tetragonal LaYAgCu (P4mm) by hybrid DFT (HSE06) -> N(E) within ~0.2 eV of E$_{F}$ 0.623 states/eV per atom
monoclinic Sc$_{3}$GeTe$_{2}$ (010) surface (C2/c), 12.0 Å thick film by DFT (r2SCAN) -> N(E) within ~0.2 eV of E$_{F}$ 0.630 states/eV per atom
monoclinic Ag$_{2}$CuIn$_{4}$ (001) surface (C2/m), 16.2 Å thick film by r2SCAN+rVV10+SOC -> N(E) within ~0.2 eV of E$_{F}$ 0.424 states/eV per atom
orthorhombic YAsO (100) surface (Imm2), 7.8 Å thick film by SG4 -> N(E) within ~0.2 eV of E$_{F}$ 0.116 states/eV per atom